Computed values

Formula, System, Method, Adsorbate net charge from Bader charge analysis [e], Δφ on adsorption [eV], Harmonic ν_max of the adsorbate [cm⁻¹]
N2O on Cl-precovered Ru(0001) (5.9 Cl/nm²), simulation cell of 1.02 nm² in the surface plane, rev-vdW-DF2, -0.12, 0.00, 2302